We ran HSE06 with spin-orbit coupling on BiZn(OH)Te2·5H2O in Cm, No. 8 and found that its offset of the smallest direct gap above the band gap from the HSE06 hybrid functional with spin-orbit interaction is 0.29 eV, its ΔE_valley (VBM, HSE06) is 129 meV and its proportion of Rashba-type spin texture at the CB edge calculated with HSE06 is 12 %.
We ran r2SCAN+rVV10 on O2Ta in C2/m, No. 12 and found that its shear modulus G is 118 GPa and its elastic modulus (E) is 306 GPa.
We ran r2SCAN on a (10-13) slab of Ba3NSb in P63/mmc, No. 194 (remark: may be polar) and found that its surface energy per unit area is 0.55 J/m².
We ran r2SCAN on cubic O3Y2 in Ia-3, No. 206 (temperature: 300, grain: 20) and found that its largest principal value of the r2SCAN BTE lattice thermal conductivity tensor at 300 K is 13.29 W/mK, its average lattice thermal conductivity κ_L at 300 K without isotope scattering (Boltzmann transport equation, r2SCAN) is 13.37 W/mK, its Γ_4ph/Γ_total of heat-carrying phonons at 300 K (r2SCAN, BTE) is 1.9 %, its Λ at κ_cum/κ_L = 0.5 (r2SCAN phonon BTE, 300 K) is 132.6 nm, its aa component of the lattice thermal conductivity tensor at 300 K (BTE with r2SCAN force constants) is 13.29 W/mK and its b-axis lattice thermal conductivity at 300 K from the Boltzmann transport equation with r2SCAN is 13.29 W/mK. As measured, it has a thermal conductivity of 13.6 W/(m K) (bixbyite, 298 K).
We ran r2SCAN on Be3IrMn2 in P63/mmc, No. 194 and found that its shear modulus G is 98 GPa and its elastic modulus (E) is 233 GPa.
We ran r2SCAN, with independent particles on L10 IrTa and found that its imaginary refractive index k of the film at 193 nm is 2.73, its film refractive index at 193 nm is 2.16 and its thickness for OD 3 at 193 nm is 38 nm.
We ran r2SCAN, with PBEsol+U's ε∞ on O6RuTiY in Pmn21, No. 31 and found that its static dielectric constant κ is 50.6.
When Li5Ge3Sb in Amm2 is calculated with PBEsol, the V/N is 17.1 Å³/atom.